DFT results

## gas-phase dissociative electron attachment e⁻ + EtNH2 → CH2NH2⁻ + CH3, parent molecule: ethylamine
ωB97M-V//ωB97X-D3(BJ) results
remark: not checked against measurements
thermochemical threshold Eth(0 K): 4.02 eV

## dissociative electron attachment to gas-phase CHF₂CH₂ producing CHF₂⁻ and CH₂, parent molecule: 2,2-difluoroethyl radical
CCSD(T)//ωB97X-D3(BJ) results
remark: not checked against measurements
thermochemical threshold Eth(0 K): 3.66 eV

## the gas-phase dissociative electron attachment e⁻ + ZnMe(iPr) → Zn(iPr) + CH3⁻
CCSD(T)//ωB97X-D3(BJ) results
remark: not checked against measurements
thermochemical threshold Eth(0 K): 3.03 eV

## dissociative electron attachment to gas-phase SnH(NH₂) producing SnH⁻ and NH₂
r2SCAN-D4//ωB97X-D3(BJ) results
remark: not checked against measurements
thermochemical threshold Eth(0 K): 1.76 eV

## the gas-phase ion-pair formation e⁻ + SiH(OEt)3 → Si(OEt)3⁺ + H⁻ + e⁻
ωB97M-V//ωB97X-D3(BJ) results
remark: not checked against measurements
thermochemical threshold Eth(0 K): 9.10 eV

## dissociative electron attachment to gas-phase GaH₂(OH₂) yielding H⁻ and GaH(OH₂)
CCSD(T)//ωB97X-D3(BJ) results
remark: not checked against measurements
thermochemical threshold Eth(0 K): 1.05 eV

## gas-phase ion-pair formation e⁻ + Nb(vinyl)Cl4 → NbCl4⁻ + C2H3⁺ + e⁻
r2SCAN-D4//ωB97X-D3(BJ) results
remark: not checked against measurements
thermochemical threshold Eth(0 K): 8.33 eV

## the gas-phase dissociative ionization e⁻ + BCl(NMe2) → B(NMe2)⁺ + Cl + 2 e⁻
r2SCAN-D4//ωB97X-D3(BJ) results
remark: not checked against measurements
thermochemical threshold Eth(0 K): 12.16 eV

## the gas-phase dissociative ionization e⁻ + ZnMe(OPh) → Zn(OPh) + CH3⁺ + 2 e⁻
r2SCAN-D4//ωB97X-D3(BJ) results
remark: not checked against measurements
thermochemical threshold Eth(0 K): 13.18 eV

## dissociative electron ionisation of isolated C₃H₈ (products: C₂H₅, CH₃⁺, 2 e⁻), parent molecule: propane
B2GP-PLYP-D3(BJ)//ωB97X-D3(BJ) results
remark: this method's mean absolute error is over its lab check's limit
thermochemical threshold Eth(0 K): 13.43 eV

## gas-phase dissociative ionization e⁻ + Si(NH2)(NMe2)2 → Si(NMe2)2⁺ + NH2 + 2 e⁻
r2SCAN-D4//ωB97X-D3(BJ) results
remark: not checked against measurements
thermochemical threshold Eth(0 K): 9.82 eV

## the gas-phase dissociative ionization e⁻ + Ir(CO)(N2) → Ir(CO)⁺ + N2 + 2 e⁻
PBE0-D3(BJ)//ωB97X-D3(BJ) results
remark: not checked against measurements
thermochemical threshold Eth(0 K): 9.79 eV

## gas-phase dissociative ionization e⁻ + SiCl3(NEtMe) → SiCl3 + NEtMe⁺ (rearranged) + 2 e⁻
r2SCAN-D4//ωB97X-D3(BJ) results
remark: not checked against measurements
thermochemical threshold Eth(0 K): 9.12 eV

## reaction SnH₂Cl(g) + e⁻ → SnH₂⁺(g, loosely bound complex) + Cl⁻(g) + e⁻
CCSD(T)//ωB97X-D3(BJ) results
remark: not checked against measurements
thermochemical threshold Eth(0 K): 7.00 eV

## the gas-phase dissociative electron attachment e⁻ + V(O)Me3 → V(O)Me2 + CH3⁻
CCSD(T)//ωB97X-D3(BJ) results
remark: not checked against measurements; some of this molecule's thresholds have a large triples correction
thermochemical threshold Eth(0 K): 2.56 eV

## gas-phase dissociative ionization e⁻ + SiH3(iPr) → SiH2(iPr) + H⁺ + 2 e⁻
B2GP-PLYP-D3(BJ)//ωB97X-D3(BJ) results
remark: not checked against measurements
thermochemical threshold Eth(0 K): 17.42 eV

## gas-phase reaction e + B(NH₂) → NH₂⁺ + B + 2e
CCSD(T)//ωB97X-D3(BJ) results
remark: not checked against measurements
thermochemical threshold Eth(0 K): 16.63 eV

## gas-phase ion-pair formation e⁻ + ZnMe(NiPr2) → Zn(NiPr2)⁺ + CH3⁻ + e⁻
r2SCAN-D4//ωB97X-D3(BJ) results
remark: not checked against measurements; a ground state's spin is unsure
thermochemical threshold Eth(0 K): 10.00 eV

## dissociative electron attachment to gas-phase RhI(CO)₃ yielding I⁻ and Rh(CO)₃
B2GP-PLYP-D3(BJ)//ωB97X-D3(BJ) results
remark: not checked against measurements
thermochemical threshold Eth(0 K): -0.16 eV

## non-resonant production of the fragment ion pair Si⁺ + NH₂⁻ by electron impact on gaseous Si(NH₂)
PBE0-D3(BJ)//ωB97X-D3(BJ) results
remark: not checked against measurements
thermochemical threshold Eth(0 K): 11.99 eV

## gas-phase dissociative electron attachment e⁻ + SnMe3(dmp) → SnMe2(dmp)⁻ (rearranged) + CH3, dmp: 3-dimethylaminopropyl
ωB97M-V//ωB97X-D3(BJ) results
remark: not checked against measurements
thermochemical threshold Eth(0 K): 1.42 eV

## gas-phase dissociative ionization e⁻ + ZnEt(OSiMe3) → ZnEt + OSiMe3⁺ (rearranged) + 2 e⁻
ωB97M-V//ωB97X-D3(BJ) results
remark: not checked against measurements
thermochemical threshold Eth(0 K): 10.49 eV

## reaction SeCl₃(g) + e⁻ → SeCl₂⁻(g) + Cl(g)
ωB97M-V//ωB97X-D3(BJ) results
remark: not checked against measurements
thermochemical threshold Eth(0 K): -1.38 eV

## dissociative electron ionisation of isolated SiH₃(NH₂) (products: SiH₃, NH₂⁺, 2 e⁻)
PBE0-D3(BJ)//ωB97X-D3(BJ) results
remark: not checked against measurements
thermochemical threshold Eth(0 K): 15.27 eV

## dissociative electron ionisation of an isolated SbH₂(NH₂) molecule into SbH₂⁺, neutral NH₂ and 2 outgoing electrons
ωB97M-V//ωB97X-D3(BJ) results
remark: not checked against measurements
thermochemical threshold Eth(0 K): 11.17 eV

## the gas-phase dissociative electron attachment e⁻ + LaCl2(NMe2) → LaCl2 + NMe2⁻
B2GP-PLYP-D3(BJ)//ωB97X-D3(BJ) results
remark: not checked against measurements
thermochemical threshold Eth(0 K): 3.26 eV

## the gas-phase ion-pair formation e⁻ + NbCl5(OH2) → NbCl5⁻ + H2O⁺ + e⁻
PBE0-D3(BJ)//ωB97X-D3(BJ) results
remark: not checked against measurements
thermochemical threshold Eth(0 K): 9.84 eV

## the gas-phase dissociative electron attachment e⁻ + LaMe3 → LaMe2 + CH3⁻
B2GP-PLYP-D3(BJ)//ωB97X-D3(BJ) results
remark: not checked against measurements
thermochemical threshold Eth(0 K): 2.68 eV

## the gas-phase dissociative electron attachment e⁻ + Si(O)Me → SiO + CH3⁻
CCSD(T)//ωB97X-D3(BJ) results
remark: not checked against measurements
thermochemical threshold Eth(0 K): 0.82 eV

## ZrH₂Cl⁺ formation from gas-phase ZrH₃Cl (e⁻ + ZrH₃Cl → ZrH₂Cl⁺ + H + 2e⁻)
PBE0-D3(BJ)//ωB97X-D3(BJ) results
remark: not checked against measurements
thermochemical threshold Eth(0 K): 10.40 eV

## gas-phase dissociative ionization e⁻ + RuEt → Ru⁺ + C2H5 + 2 e⁻
ωB97M-V//ωB97X-D3(BJ) results
remark: not checked against measurements; a species has a lower, rearranged form; an atom's spin-orbit lowering may be too small
thermochemical threshold Eth(0 K): 9.03 eV

## dissociative electron ionisation of isolated AuCl(N₂) (products: AuCl, N₂⁺, 2 e⁻)
r2SCAN-D4//ωB97X-D3(BJ) results
remark: not checked against measurements
thermochemical threshold Eth(0 K): 17.04 eV